Simulation summary

With PBEsol ΔSCF on r²SCAN+rVV10 geometries, we obtain for an F atom (bonded to Hf; one of 4 alike) of intact adsorbed HfF4 on (0001) surface of β-Si<sub>3</sub>N<sub>4</sub> with 6.0 F/nm² and 6.0 NH/nm² (coverage 0.67 per nm²) (remark: its lab check passed, but had no case like this) a core-level F 1s binding energy (from the vacuum level of the adsorbate-free surface, calibrated to one measured line) of 690.97 eV. With HSE06 ΔSCF on r²SCAN+rVV10 geometries, we obtain for an F atom (bonded to B, and to Zr of the surface; one of 2 alike) of intact adsorbed BF3 on bare monoclinic ZrO2(-111) (coverage 0.75 per nm²) (remark: its lab check passed, but had no case like this) a core-level F 1s binding energy (from the vacuum level of the adsorbate-free surface, calibrated to one measured line) of 691.12 eV. With PBEsol ΔSCF on r²SCAN+rVV10 geometries, we obtain for a surface F atom (bonded to Hf; 0.5 Å below the adsorbate-free surface's top heavy atom) beside intact adsorbed HF on HfO<sub>2</sub>(-111) (monoclinic, fluorinated, F coverage 18.3 nm⁻²) (coverage 0.76 per nm²) (remark: its lab check passed, but had no case like this; the surface is metastable, as it has a lower form; a bond of the surface opens) a core-level F 1s binding energy (from the vacuum level of the adsorbate-free surface, calibrated to one measured line) of 691.10 eV. Calculations on an F atom (bonded to C; one of 6 alike) of intact adsorbed hexafluoroacetylacetone (enol) on bare Pt(111) (coverage 0.94 per nm²) with r²SCAN ΔSCF on r²SCAN+rVV10 geometries (remark: its lab check passed, but had no case like this) yield a core-level F 1s binding energy (from the Fermi level, calibrated to one measured line) of 686.81 eV. Calculations on an F atom (in F2N; bonded to N; one of 2 alike) of reacted NF3 (split into F2N (on As) and F (on Ga and In)) on bare In0.5Ga0.5As(110) (coverage 0.69 per nm²) with HSE06 ΔSCF on r²SCAN+rVV10 geometries (remark: its lab check passed, but had no case like this; the alloy is an ordered stand-in; other products may be lower; less sure, as electrons probably drifted into a level that the hole pulls down) yield a core-level F 1s binding energy (from the vacuum level of the adsorbate-free surface, calibrated to one measured line) of 690.46 eV. With PBEsol ΔSCF on r²SCAN+rVV10 geometries, we obtain for an F atom (in F2S, which has no bond to the surface; bonded to S; one of 2 alike) of reacted SF4 (split into F2S (with no bond to the surface) and 2 × F (on Si)) on Si(100)-(2×1), with one OH and one H on each dimer, and every OH on the same side of the row (coverage 0.85 per nm²) (remark: its lab check passed, but had no case like this; the surface is metastable, as it has a lower form; other products may be lower; less sure, as electrons probably drifted into a level that the hole pulls down; a charge-transfer final state, so the main line may lie higher) a core-level F 1s binding energy (from the vacuum level of the adsorbate-free surface, calibrated to one measured line) of 691.33 eV. Calculations on an F atom (bonded to 2 Zn of the surface) of reacted F2 (split into 2 × F (on Zn)) on fluorinated wurtzite-phase ZnO(10-10) carrying 11.9 F/nm² (coverage 0.75 per nm²) with HSE06 ΔSCF on r²SCAN+rVV10 geometries (remark: its lab check passed, but had no case like this; the surface is metastable, as it has a lower form; other products may be lower) yield a core-level F 1s binding energy (from the vacuum level of the adsorbate-free surface, calibrated to one measured line) of 691.48 eV. With HSE06 ΔSCF on r²SCAN+rVV10 geometries, we obtain for an F atom (bonded to S; F-S 1.54 Å) of intact adsorbed SF4 on clean α-Al<sub>2</sub>O<sub>3</sub>(0001) surface (coverage 0.73 per nm²) (remark: its lab check passed, but had no case like this; partly dissociated, with a bond stretched by over 18%; at best metastable, as a reacted form is lower; less sure, as electrons probably drifted into a level that the hole pulls down) a core-level F 1s binding energy (from the vacuum level of the adsorbate-free surface, calibrated to one measured line) of 694.00 eV. With PBEsol ΔSCF on r²SCAN+rVV10 geometries, we obtain for a surface F atom (bonded to Al, and to Al of the adsorbate; 0.1 Å below the adsorbate-free surface's top heavy atom) beside intact adsorbed AlMe3 on (0001)-oriented AlN with three-quarters of a monolayer of fluorine atoms, referenced to the topmost aluminum layer (coverage 1.00 per nm²) (remark: its lab check passed, but had no case like this; the slab has an unscreened polarization field; the slab's own field lowers the top's lines by roughly 0.55 eV against the substrate's; a bond of the surface opens) a core-level F 1s binding energy (from the vacuum level of the adsorbate-free surface, calibrated to one measured line) of 693.20 eV. Calculations on an F atom (in C4F6; bonded to C; F-C 1.31 Å; one of 3 alike) of reacted hexafluorobutadiene (inserted into a surface Ge-Si bond) on OH/H-terminated Si<sub>0.5</sub>Ge<sub>0.5</sub>(100) (OH on Si and H on Ge of each dimer, alternating sides along the row) (coverage 0.82 per nm²) with PBEsol ΔSCF on r²SCAN+rVV10 geometries (remark: its lab check passed, but had no case like this; one random arrangement of the alloy; other products may be lower; less sure, as electrons probably drifted into a level that the hole pulls down) yield a core-level F 1s binding energy (from the vacuum level of the adsorbate-free surface, calibrated to one measured line) of 692.99 eV. Calculations on an F atom (in F5W; bonded to W; F-W 1.87 Å) of the adsorbed product of the step WF6 → WF5* + F* on pristine Pd(111) (coverage 0.95 per nm²) with RPBE ΔSCF on r²SCAN+rVV10 geometries (remark: its lab check passed, but had no case like this; the product may have lower forms; a charge-transfer final state, so the main line may lie higher) yield a core-level F 1s binding energy (from the Fermi level, calibrated to one measured line) of 683.32 eV. With HSE06 ΔSCF on r²SCAN+rVV10 geometries, we obtain for an F atom (bonded to 2 Ti of the surface) of reacted F2 (split into 2 × F (on Ti)) on chlorinated rutile TiO2(110), with 2.6 terminal Cl and 2.6 bridging Cl per nm² (coverage 0.87 per nm²) (remark: its lab check passed, but had no case like this; other products may be lower) a core-level F 1s binding energy (from the vacuum level of the adsorbate-free surface, calibrated to one measured line) of 691.18 eV.